CoFeO(PO4) in No. 15 was studied in r²SCAN+U, where its highest magnetic moment on any atom equals 3.96 μ_B, its volume magnetization μ0M equals 0.00 T and its energy advantage of parallel spin alignment over the best alternative arrangement equals -70 meV per magnetic atom.

Within r²SCAN, LiMnTe2 in No. 164 is found to have a highest magnetic moment on any atom of 4.15 μ_B, a volume magnetization μ0M of 0.49 T, an abs(P(EF)) of 99 % and an energy advantage of parallel spin alignment over the best alternative arrangement of 39.1 meV per magnetic atom.

Within r²SCAN, RbFeBrCl2 in No. 140 is found to have a highest magnetic moment on any atom of 3.44 μ_B, a volume magnetization μ0M of 0.00 T and an energy advantage of parallel spin alignment over the best alternative arrangement of -94.6 meV per magnetic atom.

Within r²SCAN, Ca2MnTe3 in No. 164 is found to have a highest magnetic moment on any atom of 4.55 μ_B, a volume magnetization μ0M of 0.00 T and an energy advantage of parallel spin alignment over the best alternative arrangement of -2 meV per magnetic atom.

Within r²SCAN, Mn2PbAs2 in I4/mmm is found to have a highest magnetic moment on any atom of 3.86 μ_B, a volume magnetization μ0M of 0.00 T, an abs(P(EF)) of 0.0 % and an energy advantage of parallel spin alignment over the best alternative arrangement of -295.4 meV per magnetic atom.

K2Ag2F9 in C2/m was studied in r²SCAN, where its highest magnetic moment on any atom equals 0.38 μ_B, its volume magnetization μ0M equals 0.00 T and its energy advantage of parallel spin alignment over the best alternative arrangement equals -2 meV per magnetic atom.

Within r²SCAN+U, TiTcO4 in No. 109 is found to have a highest magnetic moment on any atom of 1.59 μ_B, a volume magnetization μ0M of 0.00 T and an energy advantage of parallel spin alignment over the best alternative arrangement of -598 meV per magnetic atom.

FeMoO4Cl in No. 129 was studied in PBE, where its highest magnetic moment on any atom equals 3.63 μ_B, its volume magnetization μ0M equals 0.00 T and its energy advantage of parallel spin alignment over the best alternative arrangement equals -27 meV per magnetic atom.